Calculated properties

- ZrMo$_{2}$Be$_{2}$ [P4/mbm]: r2SCAN meta-GGA volumetric mass density 7.29 g/cm3, energy relative to the most stable decomposition products 138 meV atom⁻¹, cohesive energy E$_{c}$ 5.01 eV/atom, DOS(E$_{F}$) 0.55 per eV per atom